First-principles data

Compound, Case, Theory, Remark, Result
rupture of the Si–Si bond in Si(SiH3)2(OH)-SiH3 (a cluster representing silicon) by hydrolysis in aqueous medium with H3PO4 as promoter, "extra explicit H2O: 3, etchant: 1 mol/L, pathway: direct, no adduct", ωB97M-V/SMD//B3LYP-D4, this method missed its lab check; a structure keeps a stray imaginary mode, electronic energy of the reactant complex relative to the separated reactants -40.8 kJ/mol
the aqueous cleavage of the Ge-O bond of GeH(GeH3)2-OH (a cluster model of germanium) by HF with H3O⁺, "3 further explicit waters, etchant at 1 mol/L, its parts already together, associative path", ωB97M-V/SMD//B3LYP-D4, this method missed its lab check, electronic energy of the reactant complex relative to the separated reactants -59.0 kJ/mol; electronic energy of the intermediate relative to the separated reactants (adduct) -62.2 kJ/mol; electronic energy of the product complex relative to the separated reactants -71.3 kJ/mol
aqueous Zr–N bond cleavage by H2O in Zr(OH)3-NH2 (oxidized Zr nitride surface cluster), "pure-water hydrolysis, 3 explicit water molecules added", ωB97M-V/SMD//B3LYP-D4, this method missed its lab check; includes the metal's uptake of water; the metal may hold too few waters, electronic energy of the reactant complex relative to the separated reactants -144.0 kJ/mol; electronic energy of the transition state relative to the separated reactants (Zr-N breaks) -98.5 kJ/mol; electronic energy of the product complex relative to the separated reactants -118.8 kJ/mol
the aqueous cleavage of the Si-N bond of Si(NH2)(OH)2-NH2 (a cluster model of silicon nitride) by water, "3 further explicit waters, in pure water, associative path", ωB97M-V/SMD//B3LYP-D4, this method missed its lab check, electronic energy of the reactant complex relative to the separated reactants -43.1 kJ/mol; electronic energy of the first transition state relative to the separated reactants (Si-O forms) 6.1 kJ/mol; electronic energy of the first intermediate relative to the separated reactants (adduct) 3.0 kJ/mol; electronic energy of the second transition state relative to the separated reactants (H transfer) 3.4 kJ/mol; electronic energy of the second intermediate relative to the separated reactants (adduct) -6.1 kJ/mol; electronic energy of the third transition state relative to the separated reactants (2 H transfers) -1.7 kJ/mol
the aqueous cleavage of the Ge-O bond of GeH2(SiH3)-OH (a cluster model of SiGe) by HCl, "3 further explicit waters, etchant at 1 mol/L, its parts already together, associative path", ωB97M-V/SMD//B3LYP-D4, this method missed its lab check, electronic energy of the reactant complex relative to the separated reactants -40.8 kJ/mol; electronic energy of the first transition state relative to the separated reactants (Ge-Cl forms and 2 H transfers) -26.0 kJ/mol; electronic energy of the intermediate relative to the separated reactants (adduct) -59.1 kJ/mol; electronic energy of the product complex relative to the separated reactants -59.1 kJ/mol
Sn-N cleavage by aqueous OH⁻ etchant on surface-oxidized Sn nitride (surface cluster model Sn(OH)3-NHSn(OH)3), "with 3 extra water molecules treated explicitly, 1 mol L⁻¹ etchant, via hydrolysis", ωB97M-V/SMD//B3LYP-D4, "this method missed its lab check; includes the metal's uptake of water; the metal may hold too few waters; forms with a further bridge, which can be much lower, were left out", electronic energy of the reactant complex relative to the separated reactants -245.0 kJ/mol; electronic energy of the transition state relative to the separated reactants (Sn-N breaks) -183.1 kJ/mol; electronic energy of the product complex relative to the separated reactants -242.5 kJ/mol
"aqueous cleavage of the Si-O bond of SiF-O at a corner of the cage Si4O6, whose other corners bear H (a cluster model of SiO2) by OH⁻", "1 M etchant, 3 more waters treated explicitly, associative channel", ωB97M-V/SMD//B3LYP-D4, this method missed its lab check, electronic energy of the reactant complex relative to the separated reactants -21.5 kJ/mol; electronic energy of the first transition state relative to the separated reactants (Si-O forms and H transfer) -21.3 kJ/mol; electronic energy of the intermediate relative to the separated reactants (adduct) -149.3 kJ/mol; electronic energy of the second transition state relative to the separated reactants (Si-O breaks) -136.9 kJ/mol; electronic energy of the product complex relative to the separated reactants -203.7 kJ/mol
aqueous-phase reaction of the F⁻ ion with the hydrogen-terminated Si10 cage that cleaves the SiH(OH)-Si bond at an edge site representing the (100) surface, "1 M etchant, 3 more waters treated explicitly, associative channel", ωB97M-V/SMD//B3LYP-D4, this method missed its lab check, electronic energy of the reactant complex relative to the separated reactants -52.3 kJ/mol; electronic energy of the first transition state relative to the separated reactants (Si-F forms) -28.9 kJ/mol; electronic energy of the first intermediate relative to the separated reactants (adduct) -51.1 kJ/mol; electronic energy of the second intermediate relative to the separated reactants (with the bond broken and a new group on the center) -33.6 kJ/mol; electronic energy of the third transition state relative to the separated reactants (H transfer) -13.1 kJ/mol; electronic energy of the product complex relative to the separated reactants -103.4 kJ/mol
Nb-N cleavage by aqueous OH⁻ etchant on surface-oxidized Nb nitride (surface cluster model NbO(OH)2-NHNbO(OH)2), "with 3 extra water molecules treated explicitly, 1 mol L⁻¹ etchant, via hydrolysis", ωB97M-V/SMD//B3LYP-D4, "this method missed its lab check; includes the metal's uptake of water; the metal may hold too few waters; forms with a further bridge, which can be much lower, were left out", electronic energy of the reactant complex relative to the separated reactants -223.2 kJ/mol; electronic energy of the transition state relative to the separated reactants (Nb-N breaks) -158.9 kJ/mol; electronic energy of the product complex relative to the separated reactants -250.7 kJ/mol
aqueous cleavage of the Si-H bond of SiH(SiH3)2-H (a cluster model of silicon) by OH⁻ with N(CH3)4⁺, "1 M pre-complexed etchant, +3 explicit H2O, associative route", ωB97M-V/SMD//B3LYP-D4, this method missed its lab check, electronic energy of the reactant complex relative to the separated reactants -22.8 kJ/mol; electronic energy of the first transition state relative to the separated reactants (Si-O forms) -19.5 kJ/mol; electronic energy of the first intermediate relative to the separated reactants (adduct) -35.6 kJ/mol; electronic energy of the second intermediate relative to the separated reactants (with the bond broken and a new group on the center) 5.9 kJ/mol; electronic energy of the third transition state relative to the separated reactants (H transfer) 8.2 kJ/mol; electronic energy of the product complex relative to the separated reactants -94.4 kJ/mol
the aqueous oxidation of the Si-Si bond of SiH2(OH)-SiH(SiH3)2 (a cluster model of silicon) by peracetic acid, "3 further explicit waters, etchant at 1 mol/L, multistep oxidation", ωB97M-V/SMD//B3LYP-D4, this method missed its lab check, "electronic energy of the reactant complex relative to the separated reactants -39.2 kJ/mol; electronic energy of the first transition state relative to the separated reactants (Si-O forms and H transfer) 4.2 kJ/mol; electronic energy of the first intermediate relative to the separated reactants (adduct) -3.1 kJ/mol; electronic energy of the second transition state relative to the separated reactants (H transfer) 11.1 kJ/mol; electronic energy of the second intermediate relative to the separated reactants (adduct) -31.6 kJ/mol; electronic energy of the third transition state relative to the separated reactants (Si-O forms, Si-Si breaks, O-O breaks and 2 H transfers) 27.4 kJ/mol"
H3O⁺-mediated Hf–O bond hydrolysis in Hf(OH)2F–OHf(OH)3 (HfO2 cluster model) in aqueous solution, "with 3 extra water molecules treated explicitly, 1 mol L⁻¹ etchant, via hydrolysis", ωB97M-V/SMD//B3LYP-D4, "this method missed its lab check; includes the metal's uptake of water; the metal may hold too few waters; forms with a further bridge, which can be much lower, were left out", electronic energy of the reactant complex relative to the separated reactants -214.4 kJ/mol; electronic energy of the transition state relative to the separated reactants (Hf-O breaks) -153.7 kJ/mol; electronic energy of the product complex relative to the separated reactants -166.6 kJ/mol